First-principles data

## KGe₃As₃ (Pnma)
r2SCAN meta-GGA results
energy of the cheapest swap of two unlike atoms: 0.35 eV

## LiSc₂Rh₃ (P3̄m1)
r2SCAN meta-GGA results
formation energy: -0.78 eV per atom

## enargite-type Cu₃PSe₄
r2SCAN meta-GGA results
density: 5.48 g/cm³
energy above competing phases: -18 meV/atom
cohesive energy: 3.36 eV/atom

## Sm₁₆WZn₇Sb₃₂ (I4̄2m)
r2SCAN+rVV10 results
remark: 4f moments left out
magnetic moment: 0.05 μB per atom